DFT results

An O atom (bonded to 4 In; 2.56 Å from the defect) at an O vacancy (charge +2; the missing O was bonded to 4 In; nearest metals In at 2.2 Å, In at 2.4 Å, In at 2.6 Å, Ga at 2.7 Å and In at 2.8 Å) in amorphous mixed oxide of indium, gallium and zinc in the atomic proportions 2:3:1 was studied in LAK on r²SCAN geometries (remark: such values missed their lab check; a learned potential made the glass), where its C_Q (e²qQ/h) of ¹⁷O equals -2.56 MHz. Within r²SCAN with semicore states, an O atom (bonded to 3 Ga at 1.87 to 1.99 Å) in a-InGaO (In:Ga = 1:5) (pristine, quenched model 5) (remark: such values missed their lab check; a learned potential made the glass) is found to have a C_Q (e²qQ/h) of ¹⁷O of 4.99 MHz. An O atom (bonded to 3 In; 3.17 Å from the defect) at an O vacancy holding one H (charge -1; as H on metal; the missing O was bonded to 2 In, 1 Ga and 1 Zn; nearest metals Ga at 2.1 Å, In at 2.1 Å, Zn at 2.5 Å, In at 2.5 Å and In at 3.6 Å) in amorphous mixed oxide of indium, gallium and zinc in the atomic proportions 3:2:1 was studied in HSE06 on r²SCAN geometries (remark: such values missed their lab check; a learned potential made the glass; metals trap two of the electrons, and in HSE06 such forms are almost never as stable as charge +1; includes a lasting rearrangement of the glass), where its C_Q (e²qQ/h) of ¹⁷O equals 4.73 MHz. Within LAK on r²SCAN geometries, an O atom (bonded to 2 In and 1 Ga; to 2 In, 1 Ga and 1 Zn without the defect; 3.45 Å from the defect) at interstitial H (charge +1; as a hydroxyl; nearest metals Zn at 2.3 Å, Zn at 2.4 Å, Zn at 2.5 Å, Ga at 2.6 Å and In at 2.9 Å) in a-InGaZnO₄ obtained at a quenching rate of 3 K ps⁻¹ (remark: such values missed their lab check; a learned potential made the glass; includes a lasting rearrangement of the glass) is found to have a C_Q (e²qQ/h) of ¹⁷O of -4.41 MHz. Within HSE06 on r²SCAN geometries, an O atom (bonded to 2 Ga and 1 Zn; 3.58 Å from the defect) at interstitial H (charge -1; as H on metal; nearest metals Ga at 1.5 Å, Zn at 2.4 Å, Ga at 2.5 Å, Ga at 2.9 Å and Ga at 3.3 Å) in a-GaZnO (Ga:Zn = 2:1) (remark: such values missed their lab check; a learned potential made the glass; usually not the lowest form at this charge) is found to have a C_Q (e²qQ/h) of ¹⁷O of 3.40 MHz. An O atom (bonded to 2 Ga and 2 Zn; 2.97 Å from the defect) at an O vacancy (charge 0; the missing O was bonded to 2 Ga and 1 Zn; nearest metals Ga at 1.5 Å, Ga at 1.5 Å, Zn at 2.1 Å, Zn at 3.0 Å and Zn at 3.4 Å) in amorphous Ga-Zn oxide (Ga:Zn = 1:5) was studied in LAK on r²SCAN geometries (remark: such values missed their lab check; a learned potential made the glass; the sign means little, as η is near 1), where its C_Q (e²qQ/h) of ¹⁷O equals -2.61 MHz. Within LAK on r²SCAN geometries, an O atom (bonded to 2 In, 1 Ga and 1 Zn at 1.94 to 2.30 Å) in amorphous mixed oxide of indium, gallium and zinc in the atomic proportions 1:2:1 (pristine, quenched model 8) (remark: such values missed their lab check; a learned potential made the glass) is found to have a C_Q (e²qQ/h) of ¹⁷O of -1.65 MHz. Within LAK on r²SCAN geometries, an O atom (bonded to 4 In; 3.52 Å from the defect) at an O vacancy holding one H (charge -1; as H on metal; the missing O was bonded to 3 In; nearest metals In at 1.7 Å, In at 1.9 Å, In at 2.2 Å, In at 3.3 Å and In at 3.7 Å) in In₂O₃ in the amorphous state (remark: such values missed their lab check; a learned potential made the glass; the structure isn't a minimum in HSE06; it may ionize in a larger cell; metals trap two of the electrons, and in HSE06 such forms are almost never as stable as charge +1; the sign means little, as η is near 1) is found to have a C_Q (e²qQ/h) of ¹⁷O of 2.63 MHz. Within LAK on r²SCAN geometries, an O atom (bonded to 2 In and 1 Zn; 3.37 Å from the defect) at interstitial H (charge -1; as a hydroxyl; nearest metals In at 2.4 Å, In at 2.5 Å, Zn at 2.6 Å, In at 2.7 Å and In at 2.8 Å) in a-InZnO (In:Zn = 2:1) (remark: such values missed their lab check; a learned potential made the glass; it may ionize in a larger cell; metals trap two of the electrons, and in HSE06 such forms are almost never as stable as charge +1; includes a lasting rearrangement of the glass) is found to have a C_Q (e²qQ/h) of ¹⁷O of 3.15 MHz. An O atom (bonded to 2 In, 1 Ga and 1 Zn; 2.49 Å from the defect) at an O vacancy with one H 3.5 Å away (charge -1; as H on metal; the missing O was bonded to 1 In, 1 Ga and 1 Zn; the metals nearest to the vacant site are Zn at 1.7 Å, In at 1.9 Å, In at 2.4 Å, Zn at 3.3 Å and In at 3.4 Å) in amorphous In-Ga-Zn oxide (In:Ga:Zn = 2:1:2) was studied in r²SCAN (remark: such values missed their lab check; a learned potential made the glass; it may ionize in a larger cell; metals trap two of the electrons, and in HSE06 such forms are almost never as stable as charge +1), where its C_Q (e²qQ/h) of ¹⁷O equals 4.22 MHz and its quadrupole asymmetry parameter η equals 0.29. An O atom (bonded to 3 Ga at 1.84 to 2.04 Å) in amorphous Ga2O3 (defect-free, quenched sample 8) was studied in LAK on r²SCAN geometries (remark: such values missed their lab check; a learned potential made the glass), where its C_Q (e²qQ/h) of ¹⁷O equals 5.08 MHz. An O atom (bonded to 3 In; to 3 In and 1 Zn without the defect; 1.98 Å from the defect) at interstitial H (charge -1; as a hydroxyl; nearest metals In at 2.4 Å, In at 2.5 Å, Zn at 2.6 Å, Zn at 2.8 Å and In at 3.0 Å) in amorphous In-Zn oxide (In:Zn = 1:3) was studied in LAK on r²SCAN geometries (remark: such values missed their lab check; a learned potential made the glass; it may ionize in a larger cell; metals trap two of the electrons, and in HSE06 such forms are almost never as stable as charge +1; the sign means little, as η is near 1), where its C_Q (e²qQ/h) of ¹⁷O equals 3.60 MHz. Within r²SCAN, an O atom (bonded to 1 In and 2 Ga; to 1 In and 3 Ga without the defect; 3.05 Å from the defect) at an O vacancy (charge +2; the missing O was bonded to 2 In and 1 Ga; nearest metals In at 2.2 Å, In at 2.3 Å, Ga at 2.8 Å, Ga at 3.3 Å and Ga at 3.5 Å) in a-InGaO (In:Ga = 1:2) (remark: such values missed their lab check; a learned potential made the glass; includes a lasting rearrangement of the glass) is found to have a C_Q (e²qQ/h) of ¹⁷O of 4.44 MHz and a quadrupole asymmetry parameter η of 0.25. An O atom (bonded to 1 In, 2 Ga and 1 Zn; 3.26 Å from the defect) at an O vacancy holding one H (charge +1; as H on metal; the missing O was bonded to 2 In, 1 Ga and 1 Zn; nearest metals In at 2.0 Å, Zn at 2.1 Å, In at 2.4 Å, Ga at 3.0 Å and Ga at 3.3 Å) in amorphous mixed oxide of indium, gallium and zinc in the atomic proportions 1:3:2 was studied in r²SCAN (remark: such values missed their lab check; a learned potential made the glass; the sign means little, as η is near 1), where its C_Q (e²qQ/h) of ¹⁷O equals -2.47 MHz and its quadrupole asymmetry parameter η equals 0.98. An O atom (of a hydroxyl; neighbours Ga at 1.84 Å (which has 4 O), Ga at 1.88 Å (4 O); H at 0.996 Å; 1.0 Å from the defect) at interstitial H (charge -1; as a hydroxyl; nearest metals Ga at 2.4 Å, Ga at 2.5 Å, Zn at 2.8 Å, Ga at 2.8 Å and Zn at 3.3 Å) in a-GaZnO (Ga:Zn = 1:2) was studied in r²SCAN (remark: such values missed their lab check; a learned potential made the glass; it may ionize in a larger cell; metals trap two of the electrons, and in HSE06 such forms are almost never as stable as charge +1; includes a lasting rearrangement of the glass), where its C_Q (e²qQ/h) of ¹⁷O equals 7.01 MHz and its quadrupole asymmetry parameter η equals 0.52. An O atom (bonded to 1 In and 1 Ga at 1.80 to 2.07 Å) in amorphous In-Ga oxide (In:Ga = 3:1) (defect-free, quenched sample 8) was studied in LAK on r²SCAN geometries (remark: such values missed their lab check; a learned potential made the glass), where its C_Q (e²qQ/h) of ¹⁷O equals -5.33 MHz.